Simulation summary

tetragonal Sc2Ag2CrW3O16 [P-4m2] by r2SCAN+rVV10 (remark: doubtful: it includes the strain energy of another functional's geometry) -> E_mix (ref. ScAgCr2O8 and ScAgW2O8, both I-4m2) -19.20 meV/atom